With r2SCAN, we obtain for orthorhombic Sc6FeCu5 [#71] an average volume per atom of 16.8 Å³ per atom. With r2SCAN, we obtain for SrPF [Cmcm] a DOS at the Fermi level of 0.14 per eV per atom. Calculations on the 99Ru Mössbauer spectrum of tetragonal RuRh4Pd [#123] with r2SCAN yield an isomer shift (IS) at the Ru site relative to Ru metal of -0.04 mm/s, a quadrupolar coupling constant at the Ru nucleus of -0.09 mm/s, an EFG V_zz (Ru) of -1.17 ×10²¹ V/m² and a Ru quadrupolar asymmetry parameter η_Q of 0.00. Calculations on EuMnOS [P63mc] with r2SCAN yield a magnetic moment per atom of 0.00 μB per atom. With r2SCAN, we obtain for orthorhombic YWN3 [#26] an average volume per atom of 12.9 Å³ per atom. Calculations on Fe2GaSi [P4/mmm] with r2SCAN yield a L* of 76, a CIELAB red-green coordinate a* of 1, a b* of 7 and a C* of 7. With r2SCAN, we obtain for rhombohedral CuVS2 [#160] a conduction-band effective mass parallel to the ab plane of 2.7 mₑ and a m_e* along c of 2.6 mₑ. With r2SCAN, we obtain for monoclinic RhGeTe [#14] an effective electron mass at 6° to the [10−1] direction of 0.29 mₑ, an electron effective mass along [010] of 0.34 mₑ and an effective electron mass at 6° to the [101] direction of 0.59 mₑ.